Crystal & Theory & Remark & Barrier height from the separately adsorbed reactants [eV] \\
\hline
surface reaction Ru(CH$_3$)(ads) + H(ads) → Ru(ads) + CH$_4$(ads) on Ru(0001) & optB88-vdW//rev-vdW-DF2 & the same calculation in rev-vdW-DF2 missed its lab check; only an estimate, as no saddle converged & 0.84 \\
MoO(OH)Cl$_2$ + H → MoOCl$_2$ + H$_2$O reaction with all species adsorbed on Mo(321) & rev-vdW-DF2 & this method missed its lab check; only an estimate, as no saddle converged; further bonds break past the saddle & 1.87 \\